DFT results

PET-OMat-S+D3(BJ) (machine-learned potential) gives C₂H₆Zn (P2₁/c, #14) (under 2 GPa) a volume per atom of 8.3 Å^3/atom.

optB88-vdW gives Cd7S2Se2Te3 (C2/m) a volume per atom of 25.5 Å^3/atom.

HISS predicts that ordered In₀.₆Al₀.₄P₀.₄Sb₀.₆ (R3m, #160) has a volume per atom of 28.4 Å^3/atom.

WC predicts that TiGa2Al (I4/mmm) has a volume per atom of 15.4 Å^3/atom.

HSE06 hybrid DFT gives Sn2GeSi2 (R-3m) (-0.8% biaxial strain in the (0001) plane) a volume per atom of 25.8 Å^3/atom.

rev-vdW-DF2 predicts that Zr2SSeTe2 (P3m1) (+1% uniaxial strain along [11-20]) has a volume per atom of 27.6 Å^3/atom.

DFT (PBEsol) gives Zr2WV3 (R-3m) a volume per atom of 16.5 Å^3/atom.

PET-OMAD-S (machine-learned potential) predicts that Si4C3Ge (P-43m) (at 3 GPa) has a volume per atom of 12.4 Å^3/atom.